DFT results

| formula | symmetry | functional | remark | energy of mixing from LaAlO3 and LuAlO3 in the Pm-3m structure [meV/atom] |
|---|---|---|---|---|
| lanthanum lutetium aluminum oxide (LaLu3Al4O12) | Im-3m | HSE06 | doubtful: the cell and its end members may not have kept one structure | 5.081 |